Simulation summary

GGA-PBE gives Ga2NAs (R3m) a DOS near E_F (about ±0.2 eV) of 0.135 states/eV per atom and a Fermi-surface average of v_F of 3.917 10⁵ m/s.